r2SCAN+SOC gives a substitutional Zn impurity at the Ge site (Zn_Ge) in Sr2Ir2GaGe (P4mm) (sublattice concentration 1/4) an average DOS within approximately ±0.4 eV of the Fermi level of 0.405 states/eV per atom. PBEsol gives a substitutional S impurity at the O site (S_O) (5-fold site) in LaFeO3 (Imma) (with 16.7% sulfur) an average DOS within approximately ±0.4 eV of the Fermi level of 0.571 states/eV per atom, a near-EF spin polarization of -59.09 %, a M_tot per cell of 6.262 μ_B and a highest spin moment of any atom of 2.636 μ_B.